Calculated properties

amorphous Ga-Zn oxide (Ga:Zn = 1:5), Zn atom (bonded to 4 O; 3.09 Å from the defect) at interstitial H (charge +1; as a hydroxyl; nearest metals Ga at 2.4 Å, Zn at 2.4 Å, Zn at 2.5 Å, Ga at 2.6 Å and Zn at 2.7 Å) by HSE06 on r2SCAN geometries (remark: such values missed their lab check; a learned potential made the glass) → ⁶⁷Zn quadrupole coupling constant (C_Q) -30.2 MHz